With r2SCAN, we obtain for hexagonal LaPtIn (P-62m) a calculated density of 10.35 g/cm³, a formation energy ΔEcp relative to the most competing phases of -59 meV/atom, an atomization energy per atom of 5.10 eV/atom and a DOS at EF of 0.76 per eV per atom.

With r2SCAN, we obtain for pseudowollastonite-type YSiO₂N (C2/c) a calculated density of 4.18 g/cm³, a formation energy ΔEcp relative to the most competing phases of 0 meV/atom and an atomization energy per atom of 6.73 eV/atom.

Calculations on monoclinic Li₃YBr₆ (C2/m) with r2SCAN+rVV10 yield a calculated density of 3.82 g/cm³ and an atomization energy per atom of 3.69 eV/atom.

With PBE, we obtain for trigonal V₈Pt (P-3m1) a calculated density of 8.19 g/cm³, a formation energy ΔEcp relative to the most competing phases of 29 meV/atom, an atomization energy per atom of 5.59 eV/atom and a DOS at EF of 1.09 per eV per atom.

With r2SCAN, we obtain for NpNCl (P4/nmm) a calculated density of 9.02 g/cm³ and an atomization energy per atom of 5.50 eV/atom.

With r2SCAN, we obtain for orthorhombic HfIrPt (Pnma) a calculated density of 19.10 g/cm³, a formation energy ΔEcp relative to the most competing phases of 74 meV/atom, an atomization energy per atom of 7.37 eV/atom and a DOS at EF of 0.46 per eV per atom.

Calculations on orthorhombic MgAl₂S₄ (C222₁) with PBEsol yield a calculated density of 2.21 g/cm³.

Calculations on Rb2BaW2O8 (C2/c) with r2SCAN yield a calculated density of 5.56 g/cm³, a formation energy ΔEcp relative to the most competing phases of -6 meV/atom and an atomization energy per atom of 5.85 eV/atom.

With r2SCAN, we obtain for tetragonal YRe₄Al₈ (I4/mmm) a calculated density of 8.30 g/cm³, a formation energy ΔEcp relative to the most competing phases of 2 meV/atom, an atomization energy per atom of 5.26 eV/atom and a DOS at EF of 0.32 per eV per atom.

Calculations on orthorhombic Th₂Ni₃ (Cmcm) with PBE yield a calculated density of 10.74 g/cm³, a formation energy ΔEcp relative to the most competing phases of 11 meV/atom, an atomization energy per atom of 5.82 eV/atom and a DOS at EF of 0.88 per eV per atom.

Calculations on alpha-BiB₃O₆ with r2SCAN yield a calculated density of 4.93 g/cm³, a formation energy ΔEcp relative to the most competing phases of 12 meV/atom and an atomization energy per atom of 6.09 eV/atom. As measured, it has a density of 4.9 g/cm³.

Calculations on CdCl2 (P42/nmc) with r2SCAN+D4 yield a calculated density of 4.09 g/cm³. Measurements on CdCl2 (C19, R-3m) find a density of 4.047 g/cm³.